DFT results

We ran rev-vdW-DF2 on Ni(CH2CHCH2)Cp adsorbed on Ni/Si-terminated NiSi(111) precovered with 2.6 N(CH3)2 per nm² (1.16 nm² cell) and found that its net charge of the adsorbed species by Bader analysis is -1.00 e, its adsorption-induced work function shift Δφ is 0.23 eV and its highest-frequency harmonic mode of the adsorbate is 3135 cm-1.
When H* on Rh(211) with 10.1 pre-adsorbed H* per nm² (1.78 nm² cell) is calculated with rev-vdW-DF2, the net charge of the adsorbed species by Bader analysis is -0.15 e, the adsorption-induced work function shift Δφ is 0.00 eV and the highest-frequency harmonic mode of the adsorbate is 1323 cm-1.
When IrCp(CO)2 adsorbed on Ir(111) precovered with 1.9 (Cp) per nm² (1.61 nm² cell) is calculated with rev-vdW-DF2 (remark: an adsorbate's ring lies on the surface, and has nearly left its metal; the layer has a lower arrangement that the search missed), the net charge of the adsorbed species by Bader analysis is -0.55 e, the adsorption-induced work function shift Δφ is 0.28 eV and the highest-frequency harmonic mode of the adsorbate is 3066 cm-1.
When COOH* on N(CH$_3$)$_2$-precovered Mo(110), 2.7 N(CH$_3$)$_2$ nm⁻² (1.12 nm² cell) is calculated with rev-vdW-DF2, the net charge of the adsorbed species by Bader analysis is -0.95 e, the adsorption-induced work function shift Δφ is 0.07 eV and the highest-frequency harmonic mode of the adsorbate is 3560 cm-1.
When CH3C(CH)NH2 adsorbed on Pt(111) is calculated with rev-vdW-DF2, the net charge of the adsorbed species by Bader analysis is 0.10 e, the work-function difference between the surface with and without the adsorbate, one adsorbate per 1.29 nm² is -1.10 eV and the highest-frequency harmonic mode of the adsorbate is 3403 cm-1.